{"formula": "ZrAuCu", "sg": "P-6m2, no. 187", "xc": "PBEsol", "energy of formation [eV/atom]": -0.42}
{"formula": "langasite-type La₃Ga₅SnO₁₄", "xc": "r2SCAN", "energy of formation [eV/atom]": -2.68}
{"formula": "Rb₂KTa₂NbO₉", "sg": "P3m1, no. 156", "xc": "HSE06", "energy of formation [eV/atom]": -2.62}
{"formula": "Ta₄Ru", "sg": "I4/m, no. 87", "xc": "HSE06", "remark": "doubtful: it includes the strain energy of another functional's geometry", "energy of formation [eV/atom]": -0.32}
{"formula": "Cs₂PtSSe", "sg": "Imm2, no. 44", "xc": "SevenNet-0 (machine-learned potential)", "energy of formation [eV/atom]": -0.90}
{"formula": "Ta₇NbN₈", "sg": "P-6m2, no. 187", "xc": "HSE06", "energy of formation [eV/atom]": -1.21}
{"formula": "Ta3NbRu2", "sg": "Amm2", "xc": "r²SCAN+D3(BJ)-ATM+SOC", "energy of formation [eV/atom]": -0.31}
{"formula": "Au₃Ag₃Al₂", "sg": "P-62m, no. 189", "xc": "PBEsol", "energy of formation [eV/atom]": -0.24}
{"formula": "Co₄As₃PS₄", "sg": "Cm, no. 8", "xc": "r2SCAN", "energy of formation [eV/atom]": -0.53}
{"formula": "Co₂PtNi₉", "sg": "P-3m1, no. 164", "xc": "PBEsol", "energy of formation [eV/atom]": 0.00}
{"formula": "Mg₂Cd₃STe₄", "sg": "Imm2, no. 44", "xc": "SevenNet-0 (machine-learned potential)", "energy of formation [eV/atom]": -0.71}
{"formula": "Ba₂SO₅", "sg": "C2, no. 5", "xc": "LDA", "energy of formation [eV/atom]": -2.03}
{"formula": "MgLaCu2", "sg": "P63/mmc", "xc": "PBEsol", "energy of formation [eV/atom]": -0.13}
{"formula": "TiTaSe4", "sg": "C2/m", "xc": "LDA", "remark": "doubtful: it includes the strain energy of another functional's geometry", "energy of formation [eV/atom]": -0.76}
{"formula": "Fe₃Al₂", "sg": "Fdd2, no. 43", "xc": "HSE06", "remark": "doubtful: it includes the strain energy of another functional's geometry", "energy of formation [eV/atom]": -0.08}
{"formula": "Ba4As", "sg": "Pm-3m", "xc": "LDA", "energy of formation [eV/atom]": -0.42}
{"formula": "FePd₄Pt₄", "sg": "C2/m, no. 12", "xc": "MACE-MPA-0 (machine-learned potential)", "energy of formation [eV/atom]": -0.09}
{"formula": "Cd₂Zn₃Hg₃S₆Se₂", "sg": "P1, no. 1", "xc": "r2SCAN", "remark": "doubtful: it includes the strain energy of another functional's geometry", "energy of formation [eV/atom]": -0.60}
{"formula": "LiZnCl₃", "sg": "C2/m, no. 12", "case": "sheet, 1 layer", "xc": "r²SCAN+D3(BJ)", "energy of formation [eV/atom]": -1.65}
{"formula": "CoPt₃", "sg": "P4/mmm, no. 123", "xc": "r2SCAN", "energy of formation [eV/atom]": -0.11}
{"formula": "TaNb2WS2O6", "sg": "Cm", "xc": "optPBE-vdW", "remark": "doubtful: it includes the strain energy of another functional's geometry", "energy of formation [eV/atom]": -2.04}
{"formula": "In2AlF6", "sg": "C2/m", "xc": "r²SCAN+D4", "energy of formation [eV/atom]": -2.97}
{"formula": "ZrRuAl", "sg": "Cmcm, no. 63", "xc": "optB88-vdW", "remark": "doubtful: it includes the strain energy of another functional's geometry", "energy of formation [eV/atom]": -0.64}
{"formula": "Ti2WAl", "sg": "Fm-3m", "xc": "AM05", "remark": "doubtful: it includes the strain energy of another functional's geometry", "energy of formation [eV/atom]": -0.25}
{"formula": "CaIrZn2", "sg": "Cmcm", "xc": "HSE06", "energy of formation [eV/atom]": -0.36}
{"formula": "Ga₆In₂As₇Sb", "sg": "Cm, no. 8", "xc": "PBEsol", "energy of formation [eV/atom]": -0.23}
{"formula": "Au₅Ag₂Cu", "sg": "I4/mmm, no. 139", "xc": "r2SCAN", "energy of formation [eV/atom]": -0.05}
{"formula": "La₂Co₃Ir", "sg": "R-3m, no. 166", "xc": "HSE06", "energy of formation [eV/atom]": 0.15}
{"formula": "Ag₃AuAl₄O₈", "sg": "Imm2, no. 44", "xc": "r2SCAN", "energy of formation [eV/atom]": -2.22}
{"formula": "Cu₃Sn", "sg": "P6₃/mmc, no. 194", "xc": "r2SCAN", "energy of formation [eV/atom]": 0.02, "observed": "Cu3Sn (ε): formation enthalpy -0.0777 eV/atom"}
{"formula": "YLuAu6", "sg": "Pmm2", "xc": "r²SCAN+rVV10", "energy of formation [eV/atom]": -0.75}
{"formula": "ZnN₆", "sg": "C2, no. 5", "xc": "r²SCAN+rVV10", "energy of formation [eV/atom]": 0.35, "observed": "ZnN6 (phase not stated): formation enthalpy 52 kcal/mol (298.15 K)"}